DFT results

According to PBEsol+DMFT at 600 K, paramagnetic, MnVO3 in Im-3 (double counting: following, kelvin: 600) has a max. long-lived local moment m$_z$ (DMFT, PM phase) of 4.9 μ_B and a maximum root-mean-square z component of the instantaneous local moment in DMFT of 4.92 μ_B.